Nb4S3Se5 (P3m1), -1.2% uniaxial strain along [1-100] | HSE06+D3(BJ) | theoretical electronic band gap 0.00 eV
CsPbTlCl6 (P312), (11-20) in-plane biaxial strain of +1% | HISS | theoretical electronic band gap 3.49 eV
InAl2PAs2 (I-4m2) | GW (G0W0@PBE) | theoretical electronic band gap 1.93 eV
boron monoselenide (R3m) | DD-r2SCANH | theoretical electronic band gap 2.89 eV